Computed values

Calculations on an iridium-on-zirconium substitution (Ir_{Zr}) in baddeleyite (ZrO₂) (charge -2, spin 1/2, about C1 symmetry, nucleus: Zr with 7 O at 2.03 to 2.29 Å, 3.81 Å from the atom with the most spin) with HSE06 (remark: hardly checked against measurements for such a metal; this charge is never the stable one; the isotropic part lacks core polarization) yield a b(⁹¹Zr) (axial hf coupling, A∥ = a + 2b) of -0.46 MHz.